r2SCAN+rVV10 run on Cmce LaOS(110) on Imma MgB7(001) finished: work of separation (WoS) = 1.79 J/m^2, shortest interfacial contact distance = 1.87 Å, interfacial dipole = -1.52 eV
r2SCAN+rVV10 run on Pbcn V2C(010) on P63mc AlN(10-10) (remark: this method failed a lab check: work of separation) finished: work of separation (WoS) = 3.52 J/m^2
r2SCAN+rVV10 run on monoclinic HfZrO4 (001) [ferroelectric hafnia (100)] covered by tetragonal BaSe3 (001) finished: work of separation (WoS) = 0.552 J/m^2, shortest interfacial contact distance = 2.59 Å, interfacial dipole = -0.184 eV
r2SCAN+rVV10 run on tetragonal CuInS2 (101) covered by cubic SrCl2 (110) finished: work of separation (WoS) = 0.591 J/m^2, shortest interfacial contact distance = 2.54 Å, interfacial dipole = -1.65 eV
r2SCAN+rVV10 run on rhombohedral RbHoSe2 (10-14) covered by hexagonal BeO (11-20) finished: work of separation (WoS) = 0.376 J/m^2, shortest interfacial contact distance = 2.55 Å, interfacial dipole = 0.376 eV
r2SCAN+rVV10 run on Pm-3m BaSnO3(100) on C2/m AlNbO4(001) finished: work of separation (WoS) = 1.27 J/m^2, shortest interfacial contact distance = 1.96 Å, interfacial dipole = -0.444 eV
r2SCAN+rVV10 run on cubic Si (100) covered by hexagonal Pt2B (0001), lattice match 4 (remark: this method failed a lab check: work of separation) finished: work of separation (WoS) = 3.64 J/m^2
r2SCAN+rVV10 run on cubic HfO2 (110) covered by tetragonal GeO2 (110) finished: work of separation (WoS) = 1.68 J/m^2, shortest interfacial contact distance = 1.78 Å, interfacial dipole = 2.92 eV
r2SCAN+rVV10 run on tetragonal ZnF2 (100) covered by C15 NdPt2 (110) (remark: this method failed a lab check: work of separation) finished: work of separation (WoS) = 2.14 J/m^2
r2SCAN+rVV10 run on rhombohedral NiCl2 (0001) covered by fluorite CaF2 (111) finished: work of separation (WoS) = 0.204 J/m^2, shortest interfacial contact distance = 3.08 Å, interfacial dipole = 0.154 eV
r2SCAN+rVV10 run on tetragonal Pb2ZrTiO6 (110) [perovskite (100)] covered by rock-salt KH (100) finished: work of separation (WoS) = 1.68 J/m^2, shortest interfacial contact distance = 1.96 Å, interfacial dipole = -1.34 eV
r2SCAN+rVV10 run on Au (001) bonded to ζ-Fe2N-type W2C (101) finished: interfacial cleavage energy = 3.25 J/m^2, work of adhesion (capped at twice the metal surface energy) = 2.79 J/m^2, angle of contact = 0 °, interfacial spacing d = 1.89 Å